Computed values

| Crystal | Symmetry | Case | experiment | Functional | Remark | Theoretical band-gap energy [eV] |
|---|---|---|---|---|---|---|
| RuPdNi<sub>2</sub>Ge<sub>2</sub> (ruthenium palladium nickel germanide) | P4mm, no. 99 | - | - | DFT-r2SCAN | - | 0.00 |
| Cs<sub>3</sub>FH<sub>2</sub> | Immm, no. 71 | - | - | DFT-r2SCAN | - | 3.15 |
| CsH2N | Cm | -1% biaxial strain in the (100) plane | - | DD-PBE0 | - | 4.90 |
| ilmenite CdSnO3 | R-3 | +1.5% uniaxial strain along [11-20] | unstrained CdSnO3 (ilmenite, R-3): band gap 3.07 eV | DD-r2SCANH | - | 3.68 |
| Zn<sub>2</sub>CdO<sub>3</sub> (zinc cadmium oxide) | Immm, no. 71 | - | - | TASK | - | 0.17 |
| Sc2AsTe | R-3m | - | - | DFT-r2SCAN | - | 0.00 |
| Al<sub>2</sub>Ga<sub>3</sub>P<sub>2</sub>Sb<sub>3</sub> | R3m, no. 160 | applied [11-20]–[1-100] shear of +2.25% | - | DFT-HSE06 | - | 0.67 |
| OSc<sub>4</sub>Se<sub>3</sub> | Cmmm, no. 65 | - | - | DFT-HSE06 | - | 0.00 |
| Cd<sub>2</sub>Hg<sub>2</sub>ZnS<sub>5</sub> (cadmium mercury zinc sulfide) | R3m, no. 160 | (0001) in-plane biaxial strain of +1.5% | - | rev-vdW-DF2+U | - | 0.15 |
| Sr4Au4BiSb3 | P-43m | - | - | DFT-HSE06 | - | 0.00 |
| Mg<sub>2</sub>AlNbO<sub>6</sub> (magnesium aluminum niobium oxide) | I4/m, no. 87 | - | - | DD-r2SCANH+SOC | - | 6.13 |
| β-gallium sesquioxide | C2/m, no. 12 | (100) in-plane biaxial strain of +2.4% | unstrained Ga2O3 (C2/m): band gap 4.85 eV (300 K) | DFT-HSE06 | - | 4.02 |
| K<sub>2</sub>Ag<sub>2</sub>ThS<sub>4</sub> (potassium silver thorium sulfide) | C2/m, no. 12 | -1.6% axial strain in the [100] direction | - | revTPSS | - | 1.63 |
| zinc-blende CdTe | F-43m | - | band gap 1.45 eV (298 K) | DFT-r2SCAN | - | 1.17 |
| TaPt | Pmma | - | TaPt (phase not stated): band gap 0 eV (a metal, no gap) | optB88-vdW | - | 0.00 |
| Fr<sub>2</sub>AgCl<sub>5</sub> (francium silver chloride) | P4/mmm, no. 123 | - | - | DFT-HSE06 | doubtful: it relaxed to a cell whose proportions differ from the given one's by over 8% | 0.69 |